Simulation summary

compound & symmetry & method & incompressibility [GPa] \\
\hline
MgAu5Zn4 & P4/mmm & r2SCAN meta-GGA & 124 \\